We ran N12 on Sr2AlVO6 (strontium aluminum vanadium oxide) (Fm-3m) and found that its calculated bandgap is 1.16 eV. When Ba2BiO5Sb (P21) is calculated with DD-PBE0+SOC, the calculated bandgap is 3.28 eV. When LaPt3P (antiperovskite-based tetragonal, P4/nmm) is measured, the band gap is 0 eV (a metal, no gap). We ran HSE06 on LaPt3P (P4mm) and found that its calculated bandgap is 0.00 eV. When CaCu2SiS4 (I-42m) is calculated with PBEsol, the calculated bandgap is 1.74 eV.